{"compound": "carbon at the symmetric [1-10] tilt boundary Σ3 (112) of fcc copper", "system": "interstitial solute, 1.6×10¹⁴ atoms/cm²", "method": "r2SCAN", "nearest-neighbor C-Cu distance (shortest) [Å]": 1.99, "Bader charge of the C solute [e]": -1.02, "expansion normal to the boundary relative to the clean boundary [Å]": 0.10}